DFT results

Compound; Symmetry; System; Method; Result
K₂HgGeCl₆; R3; -; r2SCAN+rVV10; "hull distance 66 meV per atom; cohesive energy of the solid 2.90 eV per atom; volumetric mass density 3.44 g cm⁻³; energy of formation including the spin-orbit interaction -1.445 eV per atom"
Mn4Co3Ru; Pmmm; 99Ru Mössbauer spectrum; r2SCAN; "Ru isomer shift relative to Ru metal 0.08 mm/s; Ru quadrupole interaction eQV_zz 0.27 mm/s; principal component of the electric field gradient at the ruthenium site 3.51 ×10²¹ V/m²; asymmetry parameter η of the Ru EFG tensor 0.47"
Y6Sb2AsSe3; C2/m; -; r2SCAN+rVV10; "mean energy of the filled arsenic 4s states measured from the Fermi level -11.51 eV; number of electrons in occupied 4p states per As atom 3.9; mean energy of the filled arsenic 4p states measured from the Fermi level -3.40 eV; number of electrons in occupied 4p states per Se atom 4.7; mean energy of the filled selenium 4p states measured from the Fermi level -5.00 eV"
Cs₄KReO₆; C2/m; -; r2SCAN; "mh at 4° to the (100) plane normal 5.5 mₑ; m*h,b 5.7 mₑ; hole effective mass at 4° from the c axis 8.9 mₑ"
SrLaMnO₄; Cmcm; -; r2SCAN; average manganese spin moment with its induced spin polarisation included 3.98 μB
BiGaS₃; Ama2; -; r2SCAN with spin–orbit coupling; "valence-band spin splitting Δv 15 meV; magnitude of the conduction-band spin splitting 15 meV; conduction-band spin-splitting constant α 0.44 eV Å"
NbCrAlC; P63mc; -; r2SCAN; total magnetic moment per atom 0.00 μB per atom
ScMgInSn; Pmmm; -; r2SCAN; "number of electrons in occupied 3d states per Sc atom 2.1; mean energy of the filled scandium 3d states measured from the Fermi level -1.81 eV; number of electrons in occupied 5s states per In atom 1.3; mean energy of the filled indium 5s states measured from the Fermi level -5.87 eV; number of electrons in occupied 5p states per In atom 2.5; mean energy of the filled indium 5p states measured from the Fermi level -3.21 eV"